vitreous Al3O3N, reaction Al-N + H2O → Al-OH + H-N of one molecule with one Al-N bond, at the bond with the lowest transition state found by rev-vdW-DF2 on r2SCAN+rVV10 geometries (remark: barely checked against measurements; a learned potential made the glass; probably about 0.2 eV too low, to judge by coupled cluster on molecules; the search is unsure in glasses with a metal; the molecule may have easier ways to react) -> activation energy relative to the molecule's lowest-energy state next to the bond 0.48 eV
a-SiO2 with 4.1 surface OH sites per nm², etch step (*O)2SiF2 + MeOH(g) → (*O)SiF2(OCH3) + *OH (MeOH breaking the Si-O back bond; once the site has reacted with 1 HF), at the Si that starts bonded to F at 1.57, F at 1.58, O at 1.59 and O at 1.61 Å, whose 1.61 Å bond breaks, 1.45 nm² cell by HSE06-D3(BJ)//r2SCAN+rVV10 with a CCSD(T) cluster correction (remark: r2SCAN+rVV10 missed its lab check on barriers; a higher saddle may lie on the way; one patch of a glass that a learned potential made; one site of one small amorphous model; the surface is metastable, as it has a lower form) -> activation energy from the adsorbed state 1.73 eV, energy of the transition state with respect to the infinitely separated reactants 0.89 eV, back-reaction barrier 1.23 eV
Si(100)-(2×1) slab fully Cl-capped at the dimers, one Cl per dimer atom, etch step (*Si)GeCl3 → *SiCl + GeCl2(g) (GeCl2 leaving; once the site has reacted with 2 Cl2; Ge in place of the reacting Si atom), 1.18 nm² cell by rev-vdW-DF2//r2SCAN+rVV10 (remark: r2SCAN+rVV10 missed its lab check on barriers; includes the strain of a crowded layer) -> activation energy from an intermediate 0.26 eV, reverse barrier from the adsorbed products 1.00 eV, overall activation energy with desorption included, taken as the largest climb from any state to a later one 0.32 eV
otherwise H-terminated Si(001)-(2×1) with rebonded SB steps, reaction SiH3CH3(g) → SiH2CH3* + H* (dissociative adsorption; SiH2CH3 goes to the Ge atom and H to the Si atom) at two neighbouring rebonded atoms at a step's foot (bare Si and bare Ge), 4.73 nm² cell by r2SCAN+rVV10 (remark: this method missed its lab check on barriers) -> activation energy from the adsorbed state 0.20 eV, E_TS − E(separated reactants) -0.33 eV, reverse barrier height E_b,rev 2.02 eV
hydroxylated anatase TiO2(001), with 4.7 terminal OH per nm², reaction O-H* + ZnEt2 → O-ZnEt* + C2H6 (first ligand exchange), 1.28 nm² cell by HSE06-D3(BJ)//r2SCAN+rVV10 (remark: r2SCAN+rVV10 missed its lab check on barriers) -> activation energy from the adsorbed state 0.37 eV, E_TS − E(separated reactants) -0.39 eV, reverse barrier from the adsorbed products 1.67 eV, overall reaction barrier, maximum energy rise from any state to a subsequent state, including product desorption 0.37 eV
β-Si3N4(0001) with F and NH coverages of 6.0 and 6.0 nm⁻², etch step (*N)2(*NH)SiF + HCl(g) → (*N)2SiClF···*NH2 (HCl adding across the Si-N back bond (to *NH)), 1.50 nm² cell by HSE06-D3(BJ)//r2SCAN+rVV10 with a CCSD(T) cluster correction (remark: r2SCAN+rVV10 missed its lab check on barriers) -> activation energy from the adsorbed state 1.50 eV, energy of the transition state with respect to the infinitely separated reactants 1.24 eV, back-reaction barrier 0.29 eV, overall energy barrier (largest rise from any state to a later one) 1.50 eV
clean m-HfO2(001), etch step COF2(g) → COF (on 1 Hf and 1 O) + F (on 2 Hf) (COF2 breaking its C-F bond), 1.06 nm² cell by r2SCAN+rVV10 (remark: not checked against measurements; no saddle was found; the barrier from the intact adsorbed state is unknown; the surface is metastable, as it has a lower form) -> E_a from the initial state of the path 0.00 eV
amorphous Al2O3 film surface with an areal OH density of 7.2/nm², reaction O-H* + SiMe(NMe2)3 → O-SiMe(NMe2)2* + HNMe2 (SiMe(NMe2)3 = tris(dimethylamino)(methyl)silane), 1.11 nm² cell by optB88-vdW//r2SCAN+rVV10 (remark: r2SCAN+rVV10 missed its lab check on barriers; a higher saddle may lie on the way; one patch of a glass that a learned potential made; the slab has a lower form) -> activation barrier from the adsorbed state 0.74 eV, energy of the transition state with respect to the separated reactants -0.56 eV